Calculated properties

VRh3 (110) on lanthanum gallate (001) by r2SCAN+rVV10 (remark: this method failed a lab check: work of separation) → work of interfacial separation 2.56 J m⁻²
thulium (0001) on KSmS2 (0001) by r2SCAN+rVV10 (remark: this method failed a lab check: work of separation) → work of interfacial separation 0.232 J m⁻²
boron arsenide (110) on silver indium oxide (01-12) by r2SCAN+rVV10 → work of interfacial separation 1.35 J m⁻², shortest interatomic distance across the interface 1.39 Å, interfacial dipole 0.579 eV
yttrium nitride (100) on scandium oxide (100) by r2SCAN+rVV10 → work of interfacial separation 1.33 J m⁻², shortest interatomic distance across the interface 2.06 Å, interfacial dipole 0.481 eV